formula & space group & case & functional & remark & result \\
\hline
tetragonal Lu4HfN5 & I4/mmm & - & r²SCAN & - & density 12.27 g/cc; energy relative to competing phases 22 meV per atom; cohesive energy 6.81 eV atom⁻¹; density of states at the Fermi level 0.12 per eV per atom \\
hexagonal Bi2Si3O9 & P6_3/m & - & r²SCAN & - & density 5.56 g/cc; energy relative to competing phases 3 meV per atom; cohesive energy 5.60 eV atom⁻¹ \\
Bi4Te5S & R-3m & - & r2SCAN+rVV10 & - & density 7.48 g/cc; energy relative to competing phases 1 meV per atom; cohesive energy 2.88 eV atom⁻¹ \\
monoclinic Rb2NaZn2H5C4O14 & P2_1/c & - & DD-r2SCANH with spin-orbit coupling & - & computed energy gap 8.79 eV \\
monoclinic Ta4CN (100) & C2/m & slab: large & r²SCAN & - & F adsorption energy (r2SCAN) -1.932 eV \\
Ca5Ga2As6 & Pbam & - & HSE06 & - & computed energy gap 0.70 eV \\
rhombohedral BaNiF6 (barium hexafluoronickelate(IV)) & R-3m & - & r²SCAN & - & density 4.77 g/cc; energy relative to competing phases -177 meV per atom; cohesive energy 4.24 eV atom⁻¹ \\
tetragonal Ag2CdGeTe4 (110) & I-4 & - & r²SCAN & on (110), next to Ag, Cd and Te & E_ads(dissociated H2, adjacent fragments, r2SCAN) 0.39 eV \\
rhombohedral TbB & R-3m & - & r2SCAN+D4 & - & density 8.26 g/cc; energy relative to competing phases 37 meV per atom; density of states at the Fermi level 0.62 per eV per atom \\
CsLuCdSe3 & Cmcm & neutral Se vacancy & r2SCAN+rVV10 & - & change in net magnetic moment per vacancy 0.00 μ_B \\
orthorhombic UCu5Al7 & Imm2 & - & r²SCAN & - & total magnetic moment per atom 0.00 μB/atom \\
Al7Ge8SbO28 & P1 & - & HSE06 & - & total magnetic moment per atom 0.00 μB/atom \\